DFT results

According to r2SCAN+rVV10, the reaction SiH4(g) + Cl* → H* + SiH3Cl(g) (exchange with a surface group; the two bonds swap partners) at a surface Ge atom next to Si on Si(001)-2x1:Cl (A = 2.36 nm² per surface cell) (remark: not checked against measurements; includes a rearrangement after desorption; other bonds change too) has a desorption energy of the gaseous product of -0.10 eV. At the ωB97M-V//r2SCAN+rVV10 with a CCSD(T) cluster correction level, the etch step (*O)2SiF2 + HF(g) + HF(g) → (*O)SiF3 + *OH + HF(g) (HF breaking the Si-O back bond, with a second HF as the proton's relay) on α-quartz SiO2(0001) with 9.7 geminal OH groups per nm² (surface area of 1.44 nm² per cell) (remark: not checked against measurements; a better way to the gas may need less) shows a desorption energy of the gaseous product of 0.33 eV. At the RPBE//r2SCAN+rVV10 level, the reaction O-H* + (O)2Zr(NMe2)2* → (O)3Zr(NMe2)* + HNMe2 (later ligand exchange; following O-H* + Zr(NMe2)4 → O-Zr(NMe2)3* + HNMe2 and then O-H* + O-Zr(NMe2)3* → (O)2Zr(NMe2)2* + HNMe2; the grafted Zr is bonded to four O of the surface) on hydroxylated monoclinic ZrO2(-111) with 4.5 bridging OH/nm² (A = 1.33 nm² per surface cell) (remark: not checked against measurements; may be largely strain) shows a desorption energy of the gaseous product of 0.91 eV. According to HSE06-D3(BJ)//r2SCAN+rVV10, the reaction H* + H* → H2(g) (recombinative desorption) at neighbouring atoms of two dimers in one row (Si-H and Si-H) on Si(001)-(2×1) with no spectator adsorbates around the reaction site (A = 2.36 nm² per surface cell) (remark: not checked against measurements; a bare dimer is flat rather than buckled in some state; includes a rearrangement after desorption; the reference surface relaxed to a lower form) has a desorption energy of the gaseous product of -0.23 eV. According to RPBE//r2SCAN+rVV10, the etch step (*N)2(*NH)Si(NH2) + H2O(g) → (*N)2(*NH)Si(OH) + NH3(g) (H2O replacing NH2) on non-crystalline Si3N4 with surface concentrations [NH2] = 4.3 nm⁻² and [NH] = 4.3 nm⁻² (four-coordinate Si site, Si-N = 1.71/1.71/1.81/1.85 Å in the initial state, 1.71 Å bond dissociates, 1.16 nm² periodic cell) (remark: not checked against measurements; a better way to the gas may need less; its edge-sharing tetrahedra may be unusually reactive; one patch of a glass that a learned potential made; one site of one small amorphous model; other bonds change too; the surface is metastable, as it has a lower form) has a desorption energy of the gaseous product of 0.17 eV. At the RPBE//r2SCAN+rVV10 level, the etch step *Al + *OH + HBr(g) → *Al-Br + H2O(g) (HBr turning OH into H2O) on OH-covered amorphous Al2O3 (7.2 nm⁻²) (surface area of 1.11 nm² per cell) (remark: not checked against measurements; a better way to the gas may need less; one patch of a glass that a learned potential made; other bonds change too; the surface is metastable, as it has a lower form) shows a desorption energy of the gaseous product of 0.01 eV. According to RPBE//r2SCAN+rVV10, the reaction O-H* + Hf(NEtMe)4 → O-Hf(NEtMe)3* + HNEtMe (first ligand exchange) on hydroxylated monoclinic-phase HfO2 (-111), OH site density 2.3 per nm² terminal plus 2.3 per nm² bridging (A = 1.31 nm² per surface cell) (remark: not checked against measurements; includes a rearrangement after desorption) has a desorption energy of the gaseous product of -1.42 eV. At the rev-vdW-DF2//r2SCAN+rVV10 level, the reaction SiH2Cl* + H* → SiH2* + HCl(g) (elimination from an adsorbed fragment; the group's Cl leaves with the other site's H, and its Si atom bonds to that site) at an atom of a step's edge and a top atom bonded to it (C-SiH2Cl and Si-H) on otherwise H-covered 4H-SiC(0001) with bilayer steps (2.62 nm² cell) (remark: not checked against measurements) shows a desorption energy of the gaseous product of 0.23 eV. At the RPBE//r2SCAN+rVV10 level, the etch step *MoF4 + *F → MoF5(g) (the Mo is an adatom, and takes F from the terrace) on Mo(110) with a terrace F coverage of 8.0 nm⁻² (surface area of 1.12 nm² per cell) (remark: not checked against measurements; the open-shell product is less sure; the product is barely a minimum) shows a desorption energy of the gaseous product of 1.30 eV. According to RPBE//r2SCAN+rVV10, the reaction H* + H* → H2(g) (recombinative desorption) at neighbouring atoms of two dimers in one row (Ge-H and Ge-H) on otherwise clean Ge(001)-2×1 in which the first atom's dimer partner is one C atom (A = 2.56 nm² per surface cell) (remark: not checked against measurements; a structure isn't fully relaxed; includes a rearrangement after desorption; its electronic state is in doubt) has a desorption energy of the gaseous product of -0.60 eV. According to r2SCAN+rVV10, the reaction Ga(CH3)3(g) + H* → Ga(CH3)2* + CH4(g) (exchange with a surface group; the molecule's C atom bonds to the surface group's H atom, and the rest of the molecule stays on the surface) at a surface N atom on AlN(000-1):H (0.75 ML H coverage, 1.00 nm² surface cell) (remark: not checked against measurements; includes a rearrangement after desorption) has a desorption energy of the gaseous product of -0.09 eV. At the ωB97M-V//r2SCAN+rVV10 level, the reaction NH3(g) + CH3* → NH2* + CH4(g) (exchange with a surface group; the molecule's H atom bonds to the surface group's C atom, and the rest of the molecule stays on the surface) at a surface Ga atom on (0001) surface of GaN with hydrogen coverage outside the reaction site and a single scandium atom in the nearest like top-layer position not bonded to that site (three-quarters of the surface atoms H-terminated, an adjacent Ga among them, A = 1.05 nm² per cell) (remark: not checked against measurements; includes a rearrangement after desorption; the surface rearranged as it relaxed) shows a desorption energy of the gaseous product of -0.09 eV. At the r2SCAN+rVV10 level, the etch step *OH + *OH → *O + H2O(g) (H2O forming from OH and a neighbouring OH; once the site has reacted with 2 HF) on pristine SrO-terminated (001) facet of SrTiO3 in its tetragonal phase (surface area of 1.21 nm² per cell) (remark: not checked against measurements; a better way to the gas may need less) shows a desorption energy of the gaseous product of 1.12 eV. According to rev-vdW-DF2//r2SCAN+rVV10, the ligand transfer F* + SiCl4 → Cl* + SiFCl3, which hands Cl to a top Ga atom (originally bonded to 3 F and 2 O) on fluorinated β-Ga2O3(010) with 11.6 F/nm² (surface area of 1.37 nm² per cell) (remark: not checked against measurements; includes a rearrangement after desorption; the ligand ends on another atom; the surface is metastable, as it has a lower form) has a desorption energy of the gaseous product of -0.20 eV. According to r2SCAN+rVV10, the etch step *AlCl2 + *Cl → AlCl3(g) (the Al is an adatom, and takes Cl from the terrace) on NiAl(110) with a terrace Cl coverage of 6.5 nm⁻² (surface area of 0.92 nm² per cell) (remark: not checked against measurements) has a desorption energy of the gaseous product of 1.80 eV and a desorption energy of the gaseous product (from its lowest adsorbed form found) of 2.28 eV. At the RPBE//r2SCAN+rVV10 level, the reaction In(CH3)3(g) + H* → In(CH3)2* + CH4(g) (exchange with a surface group; the molecule's C atom bonds to the surface group's H atom, and the rest of the molecule stays on the surface) at a surface P atom on H-terminated InP(001)-(2×2) (every dimer bearing a single H, lateral cell area of 1.39 nm²) (remark: not checked against measurements; includes a rearrangement after desorption) shows a desorption energy of the gaseous product of -0.52 eV. According to rev-vdW-DF2//r2SCAN+rVV10, the etch step *ReF2 + *F → ReF3(g) (the Re is an adatom, and takes F from the terrace) on Re(0001) with a terrace F coverage of 3.8 nm⁻² (surface area of 1.05 nm² per cell) (remark: not checked against measurements; a structure isn't fully relaxed; the open-shell product is less sure) has a desorption energy of the gaseous product of 4.78 eV. At the r2SCAN+rVV10 level, the etch step *RhCl2 + *Cl → RhCl3(g) (the Rh is an adatom, and takes Cl from the terrace) on Rh(111) with a terrace Cl coverage of 4.0 nm⁻² (surface area of 0.99 nm² per cell) (remark: not checked against measurements; its electronic state is in doubt; r2SCAN+rVV10's magnetism here may be an artefact; the open-shell product is less sure) shows a desorption energy of the gaseous product (from its lowest adsorbed form found) of 5.17 eV. According to RPBE//r2SCAN+rVV10, the etch step *Ga + *NH2 + HF(g) → *Ga-F + NH3(g) (HF turning NH2 into NH3; once the site has reacted with 1 HF) on GaN(10-10), with one OH on each top Ga and one H on each top N (0.99 nm² cell) (remark: not checked against measurements; a better way to the gas may need less) has a desorption energy of the gaseous product of -0.44 eV. According to ωB97M-V//r2SCAN+rVV10, the reaction O-H* + AlMe2Cl → O-AlMeCl* + CH4 (first ligand exchange) on a-Ta2O5 surface, OH coverage 4.7 nm⁻² (A = 1.27 nm² per surface cell) (remark: not checked against measurements; includes a rearrangement after desorption; one patch of a glass that a learned potential made) has a desorption energy of the gaseous product of -0.70 eV. According to RPBE//r2SCAN+rVV10, the reaction H* + H* → H2(g) (recombinative desorption) at neighbouring atoms of two dimers in one row (Si-H and Sn-H) on otherwise clean Si(001)-2×1 (2.36 nm² cell) (remark: not checked against measurements; a state with two lone dangling bonds may have a lower, spin-polarized form; includes a rearrangement after desorption) has a desorption energy of the gaseous product of -0.30 eV. According to ωB97M-V//r2SCAN+rVV10, the reaction O-H* + Hf(NMe2)4 → O-Hf(NMe2)3* + HNMe2 (first ligand exchange) on hydroxylated MgO(111), with 13.1 bridging OH per nm² (0.91 nm² cell) (remark: not checked against measurements; includes a rearrangement after desorption) has a desorption energy of the gaseous product of -0.06 eV. According to RPBE//r2SCAN+rVV10, the etch step *NbBr + *Br → NbBr2(g) (the Nb is an adatom, and takes Br from the terrace) on Nb(110) with a terrace Br coverage of 0.8 nm⁻² (surface area of 1.23 nm² per cell) (remark: not checked against measurements; the open-shell product is less sure) has a desorption energy of the gaseous product of 4.19 eV. At the rev-vdW-DF2//r2SCAN+rVV10 level, the etch step *Ga + *AsH2 + HCl(g) → *Ga-Cl + AsH3(g) (HCl turning AsH2 into AsH3; once the site has reacted with 1 HCl) on GaAs(110), with one OH on each top Ga and one H on each top As (surface area of 1.35 nm² per cell) (remark: not checked against measurements; a better way to the gas may need less; a surface atom is also pulled from its site; the surface is metastable, as it has a lower form) shows a desorption energy of the gaseous product of -0.08 eV.